Computed values

Task: estimate the r²SCAN-L result for Zr3AlN (Cmcm).
Answer: density of electronic states g(E) within roughly 0.4 eV on either side of the Fermi level 0.596 states/eV per atom

Q: What does DFT-PBEsol give for a neutral vacant Pt site (VPt) in tetragonal ruthenium platinum oxide (RuPtO4) (No. 109) (24-site supercell)?
A: The density of electronic states g(E) within roughly 0.4 eV on either side of the Fermi level is 0.548 states/eV per atom.

Task: estimate the DFT-r2SCAN result for the rhombohedral intermetallic SrCa8Pd6(11-20) surface (No. 148) (t_film = 8.6 Å).
Answer: density of electronic states g(E) within roughly 0.2 eV on either side of the Fermi level 0.295 states/eV per atom

Task: estimate the HISS result for a neutral Fr vacancy in Fr2LiInCl6 (Fm-3m) (30-atom cell).
Answer: computed largest eigenvalue gap in the neighborhood of the Fermi level 4.664 eV, computed E_gap (HOMO-LUMO) 0.000 eV and highest spin moment of any atom 0.098 μ_B

Task: estimate the SG4 result for the orthorhombic intermetallic TiW2AgAl5(010) surface (No. 42) (t_film = 6.7 Å).
Answer: work function φ 4.34 eV

Task: estimate the DFT-PBEsol result for the (11-20) surface plane of rhombohedral barium cobalt fluoride (BaCoF6) (No. 166) (t_film = 3.6 Å) (remark: doubtful).
Answer: IP 7.08 eV

Task: estimate the rev-vdW-DF2 result for trigonal intermetallic CoGa2Al6 (No. 157).
Answer: density of electronic states g(E) within roughly 0.4 eV on either side of the Fermi level 0.281 states/eV per atom

Q: What does r²SCAN+SOC give for the (10-10) surface of AgIn (P6/mmm) (8.2 Å film) (remark: doubtful)?
A: The density of electronic states g(E) within roughly 0.2 eV on either side of the Fermi level is 0.324 states/eV per atom.